Computed values

Compound, Symmetry, Theory, Index of refraction (n), Linear birefringence
cubic Ba₂BiScO₆, Fm-3m, "r2SCAN, of the electrons alone, at long wavelengths", 2.150, 0.000
trigonal Cs₂SnF₆, P-3m1, "r2SCAN, of the electrons alone, at long wavelengths", 1.485, 0.020
double perovskite Ba₂ScSbO₆, -, "r2SCAN, of the electrons alone, at long wavelengths", 2.050, 0.000
MgSnF6, Fm-3m, "r2SCAN, of the electrons alone, at long wavelengths", 1.372, 0.000